MoO3 adsorbed on Mo(111) / optB88-vdW//rev-vdW-DF2 (remark: the same calculation in rev-vdW-DF2 missed its lab check) / energy of adsorption (negative = exothermic) -7.78 eV / formation energy, ΔE_form, using solid Mo, H₂O gas and H₂ gas as references -5.05 eV
N₂/IrSi(011), Si-terminated, axes b < a < c / detailed balance with unit sticking on r2SCAN+rVV10//rev-vdW-DF2 (remark: the same calculation in rev-vdW-DF2 missed its lab check on binding energies) / log10 of the desorption rate constant in s⁻¹ at 200 °C 11.8 / log10 of the desorption rate constant in s⁻¹ at 300 °C 12.0 / log10 of the desorption rate constant in s⁻¹ at 400 °C 12.0
Ru(C2H5)Cp adsorbed on Ru(10-11) / rev-vdW-DF2 (remark: this method missed its lab check) / formation energy, ΔE_form, using solid Ru, CH₄ gas and H₂ gas as references 5.27 eV
indium(III) phosphide [F4̄3m], sodium interstitial at a coherent twin boundary (CTB) lying on (111), rotational twin, defect charge q = +1 / PBEsol on rescaled r2SCAN geometries (VASP) (remark: not checked against measurements; uncertain by about 0.005 eV from the potential step across the fault) / minimum segregation energy over sites in the planar fault, for the side of the polar fault on which the defect has the lower energy, negative if bound to the fault -0.288 eV